First-principles data

1. gas-phase EI fragmentation pathway RuCl4 + e⁻ → RuCl3 + Cl⁺ + 2e⁻: B2GP-PLYP-D3(BJ)//ωB97X-D3(BJ) (remark: not checked against measurements; a ground state's spin is unsure) thermodynamic threshold energy at 0 K 15.50 eV
2. the gas-phase dissociative electron attachment e⁻ + Si(vinyl)F2 → Si(vinyl)F + F⁻: B2GP-PLYP-D3(BJ)//ωB97X-D3(BJ) (remark: not checked against measurements) thermodynamic threshold energy at 0 K 1.69 eV